{"formula": "gas-phase ion-pair formation e⁻ + HfF(NMe2) → HfF⁺ + NMe2⁻ + e⁻", "xc": "PBE0-D3(BJ)//ωB97X-D3(BJ)", "remark": "not checked against measurements", "thermochemical threshold energy at 0 K [eV]": 10.54}